When TiSn3S3Se5 in P3m1 is calculated with optPBE-vdW, the V/N is 25 A^3/atom.
We ran vdW-DF2 on Mo2HfO8 in P-3m1 (-3.6% (0001) biaxial strain) and found that its V/N is 17 A^3/atom.
When GaBrI2 in C2/m (at 1.5 GPa) is calculated with LDA, the V/N is 33 A^3/atom.
We ran HSE06 on CuNaF2 in R-3m and found that its V/N is 15 A^3/atom.